DFT results

Within r2SCAN+rVV10, perovskite CaTiO3 with 1 La for Ca and 1 Al for Ti in 8 formula units (one quasi-random cell, stress-free, space group P1) (remark: not checked against measurements) is found to have an effective coordination number (ECoN) of La of 9, a largest lanthanum shift from the ideal position of 0.10 angstrom, an average bond length at the Ti sites of 1.950 angstrom, a minimum bond length around Ti of 1.906 angstrom, an effective coordination number (ECoN) of Ti of 6 and a largest titanium shift from the ideal position of 0.06 angstrom.
Within r2SCAN+rVV10, P21/c HfO₂ co-doped with 3.12% La on the cation sublattice and 1.56% F on the anion sublattice (fully relaxed, single Hf₃₁LaO₆₃F SQS) is found to have a La effective coordination number of 6.8, a d_mean(La), bond length of 2.340 angstrom, a Hf effective coordination number of 6.7, a d_mean(Hf), bond length of 2.128 angstrom, an O effective coordination number of 3.4 and a d_mean(O), bond length of 2.132 angstrom.
ZrO₂:La (tetragonal P42/nmc, 12.5 cat.% La, compensating V_O at 3.12% of O sites, dopants sequentially filling adjacent cation planes ⊥ polar-phase c axis) (σ = 0, Zr₂₈La₄O₆₂ supercell) was studied in r2SCAN+rVV10 (remark: the tetragonal cell is distorted, and is tetragonal only on average), where its La effective coordination number equals 7.3, its d_mean(La), bond length equals 2.437 angstrom, its Zr effective coordination number equals 6.6, its d_mean(Zr), bond length equals 2.150 angstrom, its O effective coordination number equals 3.3 and its d_mean(O), bond length equals 2.165 angstrom.
perovskite (SrTiO₃)_4 containing 1 Sr-site La and 1 Ti-site Al (film orientation: (001), biaxial strain: -3%, space group: P2, configuration: lowest in energy found) was studied in r2SCAN+rVV10 (remark: not checked against measurements; for one orientation of the dopants), where its effective coordination number (ECoN) of La equals 10.6, its largest lanthanum shift from the ideal position equals 0.09 angstrom, its average bond length at the Ti sites equals 1.932 angstrom, its minimum bond length around Ti equals 1.903 angstrom, its effective coordination number (ECoN) of Ti equals 5.9 and its largest titanium shift from the ideal position equals 0.05 angstrom.
Within r2SCAN+rVV10, antipolar orthorhombic ZrO₂ (Pbca) with 3.12 cat.% La, 3.12 cat.% Gd and charge-compensating oxygen vacancies (1.56% of O sites) (fully relaxed, single Zr₃₀LaGdO₆₃ SQS) is found to have a La effective coordination number of 6.3, a d_mean(La), bond length of 2.405 angstrom, a Zr effective coordination number of 6.7, a d_mean(Zr), bond length of 2.147 angstrom, a Gd effective coordination number of 6.8 and a d_mean(Gd), bond length of 2.298 angstrom.
Pca21-phase Hf₀.₅Zr₀.₅O₂ doped with 3.12% La and 3.12% Al (cation-site basis) and containing 1.56% compensating O vacancies (O-site basis) (fully relaxed, single Hf₁₅Zr₁₅LaAlO₆₃ SQS) was studied in r2SCAN+rVV10, where its La effective coordination number equals 6.4, its d_mean(La), bond length equals 2.414 angstrom, its Hf effective coordination number equals 6.7, its d_mean(Hf), bond length equals 2.128 angstrom, its Zr effective coordination number equals 6.7 and its d_mean(Zr), bond length equals 2.143 angstrom.
t-HfO₂:La (P42/nmc) with 6.25% La on the cation sublattice and 1.56% charge-compensating V_O on the O sublattice (-3% biaxial strain relative to the polar phase's (111) plane, lowest-energy orientation for this phase, one Hf₃₀La₂O₆₃ SQS cell) was studied in r2SCAN+rVV10 (remark: the tetragonal cell is distorted, and is tetragonal only on average), where its La effective coordination number equals 8.0, its d_mean(La), bond length equals 2.438 angstrom, its Hf effective coordination number equals 6.7, its d_mean(Hf), bond length equals 2.129 angstrom, its O effective coordination number equals 3.4 and its d_mean(O), bond length equals 2.139 angstrom.
Within r2SCAN+rVV10, Pca21-phase Hf₀.₅Zr₀.₅O₂ doped with 12.5% La and 6.25% Ge (cation-site basis) and containing 3.12% compensating O vacancies (O-site basis) (fully relaxed, single Hf₁₃Zr₁₃La₄Ge₂O₆₂ SQS) is found to have a La effective coordination number of 6.9, a d_mean(La), bond length of 2.416 angstrom, a Hf effective coordination number of 6.5, a d_mean(Hf), bond length of 2.127 angstrom, a Zr effective coordination number of 6.2 and a d_mean(Zr), bond length of 2.131 angstrom.
ZrO₂:La,Ti (P21/c monoclinic), La on 12.5% and Ti on 6.25% of cation sites, compensating vacancies on 3.12% of O sites (fully relaxed, single Zr₂₆La₄Ti₂O₆₂ SQS) was studied in r2SCAN+rVV10, where its La effective coordination number equals 6.4, its d_mean(La), bond length equals 2.394 angstrom, its Zr effective coordination number equals 6.5, its d_mean(Zr), bond length equals 2.138 angstrom, its Ti effective coordination number equals 5.3 and its d_mean(Ti), bond length equals 1.968 angstrom.
tetragonal Hf₀.₅Zr₀.₅O₂ in P42/nmc with La at 6.25% and Ga at 6.25% of the cation sites and O vacancies at 3.12% of the O sites for charge neutrality (fully relaxed, single Hf₁₄Zr₁₄La₂Ga₂O₆₂ SQS) was studied in r2SCAN+rVV10, where its La effective coordination number equals 7.3, its d_mean(La), bond length equals 2.423 angstrom, its Hf effective coordination number equals 6.6, its d_mean(Hf), bond length equals 2.136 angstrom, its Zr effective coordination number equals 6.2 and its d_mean(Zr), bond length equals 2.133 angstrom.
Within r2SCAN+rVV10, antipolar orthorhombic (Pbca) Hf0.5Zr0.5O2 with La on 6.25% of the cation sites and compensating vacancies on 1.56% of the O sites (clamped to the polar phase's (111) plane at -3% biaxial strain, in its own lowest orientation, one quasi-random Hf15Zr15La2O63 cell) is found to have a La effective coordination number of 6.4, a d_mean(La), bond length of 2.357 angstrom, a Hf effective coordination number of 6.7, a d_mean(Hf), bond length of 2.112 angstrom, a Zr effective coordination number of 6.6 and a d_mean(Zr), bond length of 2.123 angstrom.
antipolar orthorhombic (Pbca) Hf0.5Zr0.5O2 with La on 6.25% of the cation sites, Sc on 6.25% of the cation sites and compensating vacancies on 3.12% of the O sites (stress-free, one quasi-random Hf14Zr14La2Sc2O62 cell) was studied in r2SCAN+rVV10, where its La effective coordination number equals 6.2, its d_mean(La), bond length equals 2.397 angstrom, its Hf effective coordination number equals 6.5, its d_mean(Hf), bond length equals 2.120 angstrom, its Zr effective coordination number equals 6.6 and its d_mean(Zr), bond length equals 2.147 angstrom.
tetragonal (P42/nmc) HfO2 with La on 12.5% of the cation sites, Ce on 6.25% of the cation sites and compensating vacancies on 3.12% of the O sites (stress-free, one quasi-random Hf26La4Ce2O62 cell) was studied in r2SCAN+rVV10 (remark: the tetragonal cell is distorted, and is tetragonal only on average), where its La effective coordination number equals 7.3, its d_mean(La), bond length equals 2.432 angstrom, its Hf effective coordination number equals 6.6, its d_mean(Hf), bond length equals 2.135 angstrom, its Ce effective coordination number equals 7.1 and its d_mean(Ce), bond length equals 2.320 angstrom.
Within r2SCAN+rVV10, t-HfO₂:La (P42/nmc) with 12.5% La on the cation sublattice and 3.12% charge-compensating V_O on the O sublattice (fully relaxed, single Hf₂₈La₄O₆₂ SQS) (remark: the tetragonal cell is distorted, and is tetragonal only on average; nearer to cubic than to tetragonal) is found to have a La effective coordination number of 7.6, a d_mean(La), bond length of 2.439 angstrom, a Hf effective coordination number of 6.7, a d_mean(Hf), bond length of 2.139 angstrom, an O effective coordination number of 3.3 and a d_mean(O), bond length of 2.155 angstrom.
Within r2SCAN+rVV10, HfO₂:La,Al (P21/c monoclinic), La on 6.25% and Al on 6.25% of cation sites, compensating vacancies on 3.12% of O sites (fully relaxed, single Hf₂₈La₂Al₂O₆₂ SQS) is found to have a La effective coordination number of 6.9, a d_mean(La), bond length of 2.398 angstrom, a Hf effective coordination number of 6.5, a d_mean(Hf), bond length of 2.121 angstrom, an Al effective coordination number of 4.6 and a d_mean(Al), bond length of 1.892 angstrom.
Within r2SCAN+rVV10, Pca2₁ Hf₀.₅Zr₀.₅O₂ with 18.8% La on cation sites, compensated by vacancies on 4.69% of O sites (fully relaxed, single Hf₁₃Zr₁₃La₆O₆₁ SQS) (remark: the polar phase is strongly distorted) is found to have a La effective coordination number of 7.2, a d_mean(La), bond length of 2.447 angstrom, a Hf effective coordination number of 6.6, a d_mean(Hf), bond length of 2.135 angstrom, a Zr effective coordination number of 6.3 and a d_mean(Zr), bond length of 2.134 angstrom.
Within r2SCAN+rVV10, monoclinic P21/c HfO₂ co-doped with La (12.5%) and Mo (6.25%) on the cation sublattice (fully relaxed, single Hf₂₆La₄Mo₂O₆₄ SQS) (remark: the monoclinic phase is strongly distorted) is found to have a La effective coordination number of 6.8, a d_mean(La), bond length of 2.396 angstrom, a Hf effective coordination number of 6.1, a d_mean(Hf), bond length of 2.109 angstrom, a Mo effective coordination number of 5.3 and a d_mean(Mo), bond length of 1.892 angstrom.
Within r2SCAN+rVV10, Pca2_1 HfO₂:La with 6.25% La on the cation sublattice and 1.56% compensating plus 1.56% uncompensated V_O on the O sublattice (fully relaxed, single Hf₃₀La₂O₆₂ SQS) is found to have a La effective coordination number of 6.2, a d_mean(La), bond length of 2.413 angstrom, a Hf effective coordination number of 6.6, a d_mean(Hf), bond length of 2.130 angstrom, an O effective coordination number of 3.3 and a d_mean(O), bond length of 2.134 angstrom.
polar orthorhombic (Pca21) HfO2 with La on 12.5% of the cation sites and compensating vacancies on 3.12% of the O sites, with the dopants clustered on neighbouring sites (stress-free, Hf28La4O62 cell) was studied in r2SCAN+rVV10 (remark: the polar phase is strongly distorted), where its La effective coordination number equals 6.5, its d_mean(La), bond length equals 2.403 angstrom, its Hf effective coordination number equals 6.4, its d_mean(Hf), bond length equals 2.126 angstrom, its O effective coordination number equals 3.2 and its d_mean(O), bond length equals 2.138 angstrom.
Pca21-phase ZrO₂ doped with 6.25% La and 3.12% Ge (cation-site basis) and containing 1.56% compensating O vacancies (O-site basis) (fully relaxed, single Zr₂₉La₂GeO₆₃ SQS) was studied in r2SCAN+rVV10, where its La effective coordination number equals 7.1, its d_mean(La), bond length equals 2.396 angstrom, its Zr effective coordination number equals 6.5, its d_mean(Zr), bond length equals 2.142 angstrom, its Ge effective coordination number equals 4.0 and its d_mean(Ge), bond length equals 1.804 angstrom.
Within r2SCAN+rVV10, monoclinic (P21/c) ZrO2 with La on 12.5% of the cation sites, Ge on 6.25% of the cation sites and compensating vacancies on 3.12% of the O sites (stress-free, one quasi-random Zr26La4Ge2O62 cell) is found to have a La effective coordination number of 6.4, a d_mean(La), bond length of 2.381 angstrom, a Zr effective coordination number of 6.5, a d_mean(Zr), bond length of 2.140 angstrom, a Ge effective coordination number of 5.3 and a d_mean(Ge), bond length of 1.892 angstrom.
monoclinic P21/c HfO₂ co-doped with La (6.25%) and Nb (6.25%) on the cation sublattice (fully relaxed, single Hf₂₈La₂Nb₂O₆₄ SQS) was studied in r2SCAN+rVV10, where its La effective coordination number equals 6.7, its d_mean(La), bond length equals 2.348 angstrom, its Hf effective coordination number equals 6.7, its d_mean(Hf), bond length equals 2.129 angstrom, its Nb effective coordination number equals 6.4 and its d_mean(Nb), bond length equals 2.043 angstrom.
Within r2SCAN+rVV10, t-ZrO₂:La (P42/nmc) with 18.8% La on the cation sublattice and 4.69% charge-compensating V_O on the O sublattice (fully relaxed, single Zr₂₆La₆O₆₁ SQS) (remark: the tetragonal cell is distorted, and is tetragonal only on average; nearer to cubic than to tetragonal) is found to have a La effective coordination number of 7.4, a d_mean(La), bond length of 2.447 angstrom, a Zr effective coordination number of 6.5, a d_mean(Zr), bond length of 2.150 angstrom, an O effective coordination number of 3.3 and a d_mean(O), bond length of 2.177 angstrom.
Within r2SCAN+rVV10, Pca21-phase HfO₂ doped with 6.25% La and 6.25% Y (cation-site basis) and containing 3.12% compensating O vacancies (O-site basis) (fully relaxed, single Hf₂₈La₂Y₂O₆₂ SQS) is found to have a La effective coordination number of 6.8, a d_mean(La), bond length of 2.406 angstrom, a Hf effective coordination number of 6.5, a d_mean(Hf), bond length of 2.126 angstrom, an Y effective coordination number of 6.9 and a d_mean(Y), bond length of 2.289 angstrom.
TiO₂ in the rutile structure with La on 2 of the Ti sites and 1 O site left vacant in 12 formula units (lowest-energy configuration found, zero stress, space group P1) was studied in r2SCAN+rVV10 (remark: not checked against measurements; the rutile cell is probably only metastable; the rutile cell is partly reconstructed; the rutile cell can't hold a distortion that may lower it), where its effective coordination number (ECoN) of La equals 6.7, its largest lanthanum shift from the ideal position equals 0.87 angstrom and its largest oxygen shift from the ideal position equals 1.04 angstrom.
Within r2SCAN+rVV10, polar orthorhombic (Pca21) HfO2 with La on 12.5% of the cation sites, Ge on 6.25% of the cation sites and compensating vacancies on 3.12% of the O sites (stress-free, one quasi-random Hf26La4Ge2O62 cell) (remark: the polar phase is strongly distorted) is found to have a La effective coordination number of 6.6, a d_mean(La), bond length of 2.410 angstrom, a Hf effective coordination number of 6.2, a d_mean(Hf), bond length of 2.112 angstrom, a Ge effective coordination number of 4.7 and a d_mean(Ge), bond length of 1.853 angstrom.
Within r2SCAN+rVV10, Pca21-phase ZrO₂ doped with 12.5% La and 6.25% Si (cation-site basis) and containing 3.12% compensating O vacancies (O-site basis) (fully relaxed, single Zr₂₆La₄Si₂O₆₂ SQS) (remark: the polar phase is strongly distorted) is found to have a La effective coordination number of 7.0, a d_mean(La), bond length of 2.428 angstrom, a Zr effective coordination number of 6.2, a d_mean(Zr), bond length of 2.130 angstrom, a Si effective coordination number of 4.0 and a d_mean(Si), bond length of 1.660 angstrom.
Within r2SCAN+rVV10, tetragonal Hf₀.₅Zr₀.₅O₂ in P42/nmc with La at 6.25% and Ge at 3.12% of the cation sites and O vacancies at 1.56% of the O sites for charge neutrality (fully relaxed, single Zr₁₅Hf₁₄La₂GeO₆₃ SQS) is found to have a La effective coordination number of 7.8, a d_mean(La), bond length of 2.428 angstrom, a Hf effective coordination number of 6.7, a d_mean(Hf), bond length of 2.142 angstrom, a Zr effective coordination number of 6.5 and a d_mean(Zr), bond length of 2.144 angstrom.
t-Hf₀.₅Zr₀.₅O₂:La (P42/nmc) with 6.25% La on the cation sublattice and 1.56% charge-compensating V_O on the O sublattice (fully relaxed, single Hf₁₅Zr₁₅La₂O₆₃ SQS) was studied in r2SCAN+rVV10 (remark: the tetragonal cell is distorted, and is tetragonal only on average; the atoms moved further after the cell was relaxed, which leaves some stress), where its La effective coordination number equals 7.0, its d_mean(La), bond length equals 2.421 angstrom, its Hf effective coordination number equals 6.4, its d_mean(Hf), bond length equals 2.125 angstrom, its Zr effective coordination number equals 6.8 and its d_mean(Zr), bond length equals 2.160 angstrom.
Within r2SCAN+rVV10, monoclinic (P21/c) ZrO2 with La on 6.25% of the cation sites and Nb on 6.25% of the cation sites (clamped to the polar phase's (001) plane at -2% biaxial strain, in its own lowest orientation, one quasi-random Zr28La2Nb2O64 cell) is found to have a La effective coordination number of 6.5, a d_mean(La), bond length of 2.339 angstrom, a Zr effective coordination number of 6.5, a d_mean(Zr), bond length of 2.123 angstrom, a Nb effective coordination number of 5.9 and a d_mean(Nb), bond length of 2.010 angstrom.
monoclinic P21/c HfO₂ co-doped with La (6.25%) and Ta (6.25%) on the cation sublattice (-2% biaxial strain relative to the polar phase's (001) plane, lowest-energy orientation for this phase, one Hf₂₈La₂Ta₂O₆₄ SQS cell) was studied in r2SCAN+rVV10, where its La effective coordination number equals 6.6, its d_mean(La), bond length equals 2.324 angstrom, its Hf effective coordination number equals 6.6, its d_mean(Hf), bond length equals 2.110 angstrom, its Ta effective coordination number equals 6.3 and its d_mean(Ta), bond length equals 2.025 angstrom.
Within r2SCAN+rVV10, TiO₂ in the rutile structure with La on 1 of the Ti sites and Li on 1 of the interstitial sites in 8 formula units (lowest-energy configuration found, zero stress, space group P1) (remark: not checked against measurements; the rutile cell is partly reconstructed) is found to have an effective coordination number (ECoN) of La of 6.2, a largest lanthanum shift from the ideal position of 0.36 angstrom, a largest oxygen shift from the ideal position of 0.62 angstrom, an average bond length at the Li sites of 1.965 angstrom, a minimum bond length around Li of 1.886 angstrom and an effective coordination number (ECoN) of Li of 4.3.